Task: estimate the HISS result for substitutional hydrogen on an oxygen site, H_O, in amorphous indium tin zinc oxide (In:Sn:Zn = 1:1:1) (remark: a learned potential made the glass; not checked against measurements).
Answer: σ(ΔE) over sites per H for vacancy filling from H<sub>2</sub>(g), q<sub>empty</sub> = 0, q<sub>filled</sub> = +1, E<sub>F</sub> = E<sub>CBM</sub> 0.48 eV and σ(ΔE) over sites per H for vacancy filling from H<sub>2</sub>(g), q<sub>empty</sub> = +2, q<sub>filled</sub> = +1, E<sub>F</sub> = E<sub>CBM</sub> 0.55 eV

Task: estimate the HSE06 (relaxed in HSE06) result for substitutional hydrogen on an oxygen site, H_O, in amorphous aluminum tin zinc oxide (Al:Sn:Zn = 1:2:4) (remark: a learned potential made the glass; not checked against measurements).
Answer: σ(ΔE) over sites per H for vacancy filling from H<sub>2</sub>(g), q<sub>empty</sub> = 0, q<sub>filled</sub> = +1, E<sub>F</sub> = E<sub>CBM</sub> 0.47 eV and σ(ΔE) over sites per H for vacancy filling from H<sub>2</sub>(g), q<sub>empty</sub> = +2, q<sub>filled</sub> = +1, E<sub>F</sub> = E<sub>CBM</sub> 0.30 eV